DFT results

When cubic GaInHfY (space group F-43m, No. 216) is calculated with PBEsol, the formation energy is -0.30 eV per atom.

We ran SG4 on tetragonal MgSc2Si2 (space group P4/mbm, No. 127) and found that its formation energy is -0.75 eV per atom.

We ran rev-vdW-DF2 on Be2Zn3Se3TeS (space group Cm) (remark: doubtful: it includes the strain energy of another functional's geometry) and found that its formation energy is -0.70 eV per atom.

When trigonal CdNa2Se2 (space group P3m1, No. 156) is calculated with r²SCAN, the formation energy is -1.06 eV per atom.

We ran PBEsol on rhombohedral V3TaTi4C4 (space group R3m, No. 160) and found that its formation energy is -0.57 eV per atom.

When tetragonal TiZr2Al (space group P4/mmm, No. 123) is calculated with TPSS (remark: doubtful: it includes the strain energy of another functional's geometry), the formation energy is -0.19 eV per atom.

When Sr2SnSe3 (space group P-3m1) is calculated with PET-OMat-S (machine-learned potential), the formation energy is -1.49 eV per atom.

We ran MACE-MPA-0 (machine-learned potential) on tetragonal Cu4Pt5 (space group I4/mmm, No. 139) and found that its formation energy is -0.11 eV per atom.

We ran r²SCAN on orthorhombic ZnCd2SeTe2 (space group C222, No. 21) and found that its formation energy is -0.51 eV per atom.

When orthorhombic YAt3 (space group Cmcm, No. 63) is calculated with r²SCAN+D3(BJ), the formation energy is -1.62 eV per atom.

When rhombohedral CuPdBa2 (space group R3m, No. 160) is calculated with rSCAN (remark: doubtful: it includes the strain energy of another functional's geometry), the formation energy is -0.31 eV per atom.

When rhombohedral InBi3Se6 (space group R3m, No. 160) is calculated with PET-OMAD-S+D3(BJ) (machine-learned potential), the formation energy is -0.41 eV per atom.

When tetragonal ordered InAs0.2Sb0.8 (space group I-4, No. 82) is calculated with optPBE-vdW, the formation energy is -0.12 eV per atom.

When Cs3RbAu2As2 (space group Pm) is calculated with vdW-DF-cx (remark: doubtful: it includes the strain energy of another functional's geometry), the formation energy is -0.50 eV per atom.

When cubic ordered Mg0.25Cd0.5Zn0.25 (space group Fm-3m, No. 225) is calculated with PET-OMAD-S (machine-learned potential), the formation energy is 0.00 eV per atom.

When orthorhombic GaMo (space group Cmcm, No. 63) is calculated with PBEsol, the formation energy is 0.02 eV per atom.

When tetragonal GaPtSi (space group P4/nmm, No. 129) is calculated with r²SCAN, the formation energy is -0.57 eV per atom.

We ran PET-OMAD-S (machine-learned potential) on orthorhombic Li4Cs2Br3Cl3 (space group I222, No. 23) and found that its formation energy is -1.80 eV per atom.

When orthorhombic FeCr3W2 (space group Amm2, No. 38) is calculated with MACE-MPA-0 (machine-learned potential), the formation energy is 0.14 eV per atom.

We ran PET-MAD-S 1.6 (machine-learned potential) on tetragonal Ga4Al2Ca (space group I4/mmm, No. 139) and found that its formation energy is -0.14 eV per atom.

When monoclinic AlB3SbAs3 (space group Pm, No. 6) is calculated with HSE06, the formation energy is 0.01 eV per atom.

When K2InBiIBr5 (space group P1) is calculated with HSE06, the formation energy is -1.25 eV per atom.

When monoclinic Ba4As2ClBr (space group P2/m, No. 10) is calculated with SevenNet-l3i5 (machine-learned potential), the formation energy is -1.70 eV per atom.

We ran r²SCAN-L on In5N4P (space group R3m) (remark: doubtful: it includes the strain energy of another functional's geometry) and found that its formation energy is -0.04 eV per atom.